Task: estimate the GGA-PBE result for Cl replacing S (ClS) in HfSnSSe3 (space group P3m1) (site fraction 1/4) (remark: doubtful: it includes the strain energy of another functional's geometry).
Answer: substitution energy -0.46 eV

Q: What does PBE+D4 give for F replacing O (FO) (next to 3 In and 1 Zn) in InGaZnO4 (indium gallium zinc oxide) (space group R3m) (site fraction 1/16) (remark: doubtful: it includes the strain energy of another functional's geometry)?
A: The substitution energy is 0.13 eV.

Q: What does MACE-MPA-0 (machine-learned potential) give for Zn replacing Ga (ZnGa) (site 1 of 3) in ordered Ga0.5Al0.5N (space group Cm) (site fraction 1/9)?
A: The substitution energy is 1.41 eV.

Q: What does PET-MAD-S 1.6 (machine-learned potential) give for Sb replacing Nb (SbNb) in TaNbS3Se (space group P3m1) (site fraction 1/4) (remark: doubtful: it includes the strain energy of another functional's geometry)?
A: The substitution energy is 4.14 eV.